Calculated properties

Formula	Symmetry	System	Functional	Remark	Heat of solution of Al from bulk aluminum [eV]
Ag	Fm-3m, cubic	aluminum on a lattice site	DFT-r2SCAN	not checked against measurements	-0.13